DFT results

compound; symmetry; system; theory; remark; result
zinc-blende SiGe; F-43m; Cu on Si's site, an ordered alloy, charge -2, spin 1/2, about Cs symmetry, nucleus: Si with 4 Ge at 2.41 Å, 5.88 Å from the atom with the most spin, mean of 2 alike; DD-PBE0 on HSE06 geometries; -; spin density integrated over the atom's Voronoi cell 0.037 electrons
4H-silicon carbide; -; missing silicon atom next to substitutional phosphorus on the silicon site, 4H polytype, charge -2, spin 1/2, on the hexagonal site of Si and the quasi-cubic site of Si, about C1 symmetry, nucleus: Si with 4 C at 1.83 to 1.91 Å, 1.83 Å from the atom with the most spin, the lower in isotropic coupling's size of 2 such; HSE; the isotropic part lacks core polarization; "²⁹Si A-tensor principal component of least magnitude 30.1 MHz; intermediate-magnitude principal value of the ²⁹Si hyperfine tensor 30.2 MHz; largest-magnitude principal component of A(²⁹Si) 32.1 MHz"
the gas-phase ion-pair formation e⁻ + W(vinyl)Cl5 → WCl5⁻ + C2H3⁺ + e⁻; -; -; r²SCAN-D4//ωB97X-D3(BJ); not checked against measurements; 0 K thermochemical threshold energy 7.10 eV
Si–N bond-breaking reaction between OH⁻ and a cluster mimicking silicon nitride (Si(NH2)3-NHSi(OH)3) under aqueous conditions; -; 3 further explicit waters, etchant at 1 mol/L, associative path; r²SCAN-D4/SMD//B3LYP-D4; "this method missed its lab check; in ωB97M-V/SMD it lies below a neighboring minimum, so is no barrier from that side"; "Gibbs energy ΔG at 25 °C of transition state 2 (2 hydrogen transfers) referenced to infinitely separated reactants 17.8 kJ mol⁻¹; fourth transition-state free energy with respect to infinitely separated reactants (hydrogen transfer, 25 °C) -15.2 kJ mol⁻¹"
reaction NiOI(g) → NiI(g) + O(g); -; -; r²SCAN-D4//ωB97X-D3(BJ); "not checked against measurements; the double hybrid and the other functionals disagree"; bond dissociation energy at 0 K 4.04 eV
substitutional Br at the Si site 4.9 Å below the Ni/Si-terminated NiSi(111) surface; -; axes b < a < c; r²SCAN+rVV10 on rescaled rev-vdW-DF2 geometries; the same calculation in rev-vdW-DF2 missed its lab check on pure metals; E_sub (Br from HBr(g) − ½H2(g), Si to Si(s)) 3.42 eV
fragmentation pathway [SeHBr]⁺ → SeBr + [H]⁺ (gas phase); -; -; ωB97M-V//ωB97X-D3(BJ); not checked against measurements; E_diss at 0 K 7.16 eV
gallium phosphide (GaP); No. 186; γ-line for a rigid shift of 1/3[2-1-10] on the (0001) plane, in the shuffle set; HSE06 on r²SCAN geometries; not checked against measurements; γus (normal and lateral relaxation) 1488 mJ/m²